DFT results

At the RPBE//r2SCAN+rVV10 level, the reaction SiH4(g) + H* → SiH3* + H2(g) (exchange with a surface group; the molecule's Si atom gives one of its own H atoms to the leaving group, and takes the surface's) at a surface Si atom on Si(001)-(2×1):H (2.36 nm² simulation cell) (remark: not checked against measurements) shows an adsorption energy of the reactant before it reacts (negative values mean binding) of 0.18 eV, an E(separated products) − E(separated reactants) of 0.02 eV, a pre-desorption reaction energy, from separated reactants to adsorbed products of 0.09 eV and an energy required to desorb the gaseous product of -0.07 eV.